crystal & space group & case & method & result \\
\hline
rhombohedral TaVC2 & R-3m & - & PBEsol & ρ_calc 10.74 g/cm3; electronic density of states at the Fermi level N(EF) 0.39 per eV per atom \\
triclinic Li2PoO3 & P-1 & no spin & r²SCAN & ρ_calc 6.00 g/cm3; cohesive energy of the solid 3.85 eV per atom \\
tetragonal LiCu2VS4 & P-42m & - & r²SCAN+rVV10 & ρ_calc 3.14 g/cm3; E_hull (compound itself excluded from the hull) 10 meV atom⁻¹; cohesive energy of the solid 4.27 eV per atom \\
trigonal Ga2As2Te5 & P-3m1 & - & r²SCAN+rVV10 & ρ_calc 5.84 g/cm3; E_hull (compound itself excluded from the hull) 50 meV atom⁻¹; cohesive energy of the solid 2.92 eV per atom \\